MgMn$_{2}$Ga [I4/mmm, no. 139] by DFT (r2SCAN) → shear modulus 41.4 GPa, Young's modulus 104 GPa
AgVP$_{2}$O$_{7}$ [P2$_{1}$/c, no. 14] by r²SCAN+U → shear modulus 45 GPa, Young's modulus 117 GPa
LiSc$_{2}$O$_{2}$N [P$\bar{3}$m1, no. 164] by r²SCAN+rVV10 → shear modulus 90 GPa, Young's modulus 222 GPa
CaSc$_{2}$O$_{4}$ (calcium scandate) [Pnma, no. 62] by DFT (r2SCAN) → shear modulus 92 GPa, Young's modulus 231 GPa